Simulation summary

Ru [P63/mmc], cleavage through a sheet of Te on Ru sites in the (0001) plane, 3.95 Te per nm² or 1 per 4 primitive cells of the plane, neutral cell, cut between atomic planes 2.13 Å apart by r²SCAN -> traction at a rigid opening displacement of 0.25 Å 25.1 GPa, traction at a rigid opening displacement of 0.45 Å 29.6 GPa, traction at a rigid opening displacement of 0.5 Å 29.7 GPa, traction at a rigid opening displacement of 0.65 Å 28.7 GPa, traction at a rigid opening displacement of 0.9 Å 24.6 GPa, traction at a rigid opening displacement of 1.4 Å 15.1 GPa